According to transition-state theory on RPBE with PBEsol's prefactor, Rh/Rh(111), single adatom at an A-type step with alternating Rh and Sn edge atoms (remark: the same calculation in r2SCAN+rVV10 missed its lab check on barriers; the added element's arrangement is assumed) has a k_edge per path for hopping along the step foot (T = 25 °C) of 280 s⁻¹, a k_edge per path for hopping along the step foot (T = 100 °C) of 31000 s⁻¹, a k_edge per path for hopping along the step foot (T = 250 °C) of 6.6e+06 s⁻¹ and a k_edge per path for hopping along the step foot (T = 400 °C) of 1.3e+08 s⁻¹.
According to transition-state theory on r2SCAN+rVV10 with RPBE's prefactor, a single Al adatom at a B step (with a triangular microfacet) of Co(0001) (remark: this method missed its lab check on barriers) has a k_edge per path for hopping along the step foot (T = 25 °C) of 2.6e+09 s⁻¹, a k_edge per path for hopping along the step foot (T = 100 °C) of 1.1e+10 s⁻¹, a k_edge per path for hopping along the step foot (T = 250 °C) of 5.7e+10 s⁻¹ and a k_edge per path for hopping along the step foot (T = 400 °C) of 1.4e+11 s⁻¹.
According to transition-state theory on PBEsol with r2SCAN+rVV10's prefactor, a single Mo adatom at a close-packed step on Mo(110) with In in every other edge site (remark: the same calculation in r2SCAN+rVV10 missed its lab check on barriers; the adatom is metastable, as it's lower once it enters or rearranges the surface; the added element's arrangement is assumed) has a k_edge per path for hopping along the step foot (T = 25 °C) of 0.0030 s⁻¹, a k_edge per path for hopping along the step foot (T = 100 °C) of 2.8 s⁻¹, a k_edge per path for hopping along the step foot (T = 250 °C) of 7000 s⁻¹ and a k_edge per path for hopping along the step foot (T = 400 °C) of 530000 s⁻¹.
According to transition-state theory on RPBE with r2SCAN+rVV10's prefactor, Ir/Ir(111), single adatom at a B-type step with alternating Ir and Ge edge atoms (remark: the same calculation in r2SCAN+rVV10 missed its lab check on barriers; the adatom is metastable, as it's lower once it enters or rearranges the surface; the added element's arrangement is assumed) has a k_edge per path for hopping along the step foot (T = 25 °C) of 0.0034 s⁻¹, a k_edge per path for hopping along the step foot (T = 100 °C) of 3.3 s⁻¹, a k_edge per path for hopping along the step foot (T = 250 °C) of 8700 s⁻¹ and a k_edge per path for hopping along the step foot (T = 400 °C) of 680000 s⁻¹.